With PET-OMat-S (machine-learned potential), we obtain for Pb2Sn2HgS5 (Cm) (+0.5% biaxial strain in the (001) plane) a total energy per atom referenced to zero strain of 0.191 meV per atom and an average in-plane normal stress (+ tensile, − compressive) of 0.224 GPa.
With SCAN, we obtain for orthorhombic CZGS (remark: doubtful: it includes the strain energy of another functional's geometry) a formation energy of -0.56 eV atom⁻¹.
With QSGW, we obtain for tetragonal NaK₂GeOF₅ (I4mm) a computed energy band gap of 8.69 eV.
Calculations on monoclinic TaW₂ZrC₄ (C2/m) with SOGGA (remark: doubtful: it includes the strain energy of another functional's geometry) yield a formation energy of -0.36 eV atom⁻¹.
Calculations on rhombohedral bismuth oxide fluoride (BiOF) (R3̄m) (+1.5% shear deformation between [11̄00] and [0001]) with PBEsol+D3 (remark: doubtful) yield an electron effective mass of 0.57 m_e.
Calculations on tetragonal MnLi₂GeSe₄ (I4̄2m) (magnetic ordering: UUD) with PBEsol yield a highest spin magnetic moment among all atomic sites of 4.044 Bohr magnetons and a relative total energy (ferromagnetic start = 0) of -16.24 meV per Mn atom.
With PET-OMat-S (machine-learned potential), we obtain for monoclinic Ni₈PtFeMn₂ (Cm) an atomic volume of 11.7 A^3/atom.
Calculations on trigonal ordered Sn₀.₅Ge₀.₅Pb₂ (P3̄m1) (pressurized to 2 GPa) with PET-OMAD-S (machine-learned potential) yield an atomic volume of 34.9 A^3/atom.
Calculations on CsTlIn2ICl3 (P1) (P1 order with 45% unlike pairs) with r2SCAN yield an energy difference ΔE with respect to the Pm ordered configuration of -25.74 meV per atom.
Calculations on monoclinic ordered Sc₂S₀.₅Te₂.₅ (C2/m) with optB88-vdW yield a mean density of states in a window of roughly ±0.2 eV centred on EF of 0.291 states/eV per atom.
With PET-OMat-S (machine-learned potential), we obtain for hexagonal InCu₂AgPd₂ (P6̄m2) (pressurized to 12 GPa) an atomic volume of 14.4 A^3/atom.
With r2SCAN, we obtain for YZrFe2CGe2 (Cm) a volumetric mass density of 7.073 g/cc, an average nearest-neighbor distance ⟨dNN⟩ of 2.134 Å, a lattice constant a of 10.44 Å, a lattice parameter b of 3.832 Å, a c lattice constant of 6.659 Å and a ∠(a, c) of the conventional cell of 127.7 degrees.
Calculations on orthorhombic GaPtV (Cmcm) (uniaxial [010] strain of -4.5%) with PBEsol yield a lattice constant a of 4.407 Å, a lattice parameter b of 7.197 Å, a c lattice constant of 5.311 Å, a volumetric mass density of 12.45 g/cc, an average nearest-neighbor distance ⟨dNN⟩ of 2.511 Å and a shortest Pt nearest-neighbour distance of 2.438 Å.
Calculations on monoclinic ScBi₂S₄Cl (C2/m) with LAK (remark: doubtful: it includes the strain energy of another functional's geometry) yield a formation energy of -1.13 eV atom⁻¹.
Calculations on BaSrB2F10 (Imm2) with PET-MAD-S 1.6+D3(BJ) (machine-learned potential) yield an atomic volume of 12.8 A^3/atom.
Calculations on orthorhombic RhSr₂CdO₅ (Immm) ((001)-plane biaxial strain: -2.25%) with HSE06 (remark: doubtful: the k-mesh, or the interpolation on it, may be too coarse) yield a mean density of states in a window of roughly ±0.2 eV centred on EF of 0.082 states/eV per atom.
Calculations on FeNi5 (C2/m) with MACE-MPA-0 (machine-learned potential) (remark: without LO-TO splitting) yield a top zone-centre optical mode of 274 cm-1.
Calculations on YTiTa2O8 (P2) with SevenNet-0 (machine-learned potential) yield a lowest optical-branch frequency at the BZ center (negative for an imaginary mode) of 86.83 cm-1.
Calculations on chalcopyrite-type zinc tin phosphide ((001)-plane biaxial strain: +2%) with PET-MAD-S 1.6 (machine-learned potential) yield an atomic volume of 23.1 A^3/atom.
With r2SCAN-L, we obtain for tetragonal RhNiTi₄ (P4/mmm) ((001)-plane biaxial strain: -2%) (remark: doubtful: the average over energy may be far from the value at the Fermi level itself, and can even change the other way) a mean density of states in a window of roughly ±0.2 eV centred on EF of 0.696 states/eV per atom.
With PET-OMAD-S (machine-learned potential), we obtain for monoclinic SnHgNa₂SSe₃ (Cm) a formation energy of -0.60 eV atom⁻¹.
With r2SCAN, we obtain for cubic Cu₃AsSe₄ (P4̄3m) (uniaxial [001] strain of -3%) an atomic volume of 21.3 A^3/atom.
Calculations on Hf5In2N3 (R-3m) with PET-OMat-S (machine-learned potential) yield a lowest optical-branch frequency at the BZ center (negative for an imaginary mode) of 42.74 cm-1.
With TM, we obtain for monoclinic AgTe₂O₅ (C2/c) (remark: doubtful: it includes the strain energy of another functional's geometry) a formation energy of -0.87 eV atom⁻¹.